Calculated properties

crystal  symmetry  theory  remark  result
orthorhombic UReB4  Pbam, orthorhombic  DFT (r2SCAN)  -  g(E_F) 0.37 per eV per atom
monoclinic CsAg2LaBr6  C2/m, monoclinic  r²SCAN+rVV10  -  EFG tensor eigenvalue V_zz for La -1.10 ×10²¹ V/m²; EFG asymmetry (La) 0.69; La quadrupolar coupling magnitude 5.46 MHz; highest NQR transition frequency for La 1.11 MHz
orthorhombic RbK2CdF5  Immm, orthorhombic  DFT (r2SCAN)  -  K quadrupolar coupling magnitude 3.14 MHz; highest NQR transition frequency for K 1.62 MHz; EFG tensor eigenvalue V_zz for Cd 1.86 ×10²¹ V/m²; EFG asymmetry (Cd) 0.69
KCaNpBr6  P-31c  r²SCAN+U  -  magnetic moment 0.44 Bohr magnetons per atom
monoclinic V2(SO4)3  C2/c, monoclinic  r²SCAN+U shifted to the HSE06 gap  -  direct optical absorption onset E_onset at 1 μm⁻¹ 3.11 eV; theoretical blueshift of the absorption onset from the bandgap 0.16 eV; direct optical absorption onset E_onset at 10 μm⁻¹ 4.45 eV; α at 589 nm (direct transitions only) 0.00 per μm; ideal solar cell efficiency η (thickness L = 0.5 μm, direct absorption) 3.3 %
monoclinic Ag2VF7  C2/c, monoclinic  r²SCAN + SOC  -  r2SCAN gap with SOC 0.44 eV
tetragonal Sc2RuAg  P4/mmm, tetragonal  DFT (r2SCAN)  -  compression modulus 107 GPa
cubic Mn3B7O13Br  -  r²SCAN+U  -  D_calc 3.80 g/cm3
La5Ag4Au  P4/mmm  DFT (r2SCAN)  metallic, and in good metals electrons carry most of the heat  Pugh's ratio B/G 3.12; longitudinal wave speed c_L 3.22 km/s; transverse sound velocity 1.53 km/s; average elastic wave velocity v_m 1.72 km/s; Debye temperature T_D 169 K; minimum lattice contribution to the thermal conductivity 0.38 W/(m K)
trigonal PtAgSn2  P-3m1, trigonal  DFT (r2SCAN)  -  Pt–Sn nearest-neighbor distance 2.73 angstrom; Pt–Ag nearest-neighbor distance 2.83 angstrom
cubic Cs2ZnGeCl6  Fm-3m, cubic  r²SCAN + SOC  -  spin splitting of the valence band 0.00 meV; VB spin-splitting coefficient α 0.00 eV Å; CB spin splitting 0.00 meV; conduction-band spin-splitting constant α 0.00 eV Å
cubic ordered Cr3Ga0.5Al0.5  Pm-3, cubic  DFT (r2SCAN)  -  atomic volume 14.4 A^3/atom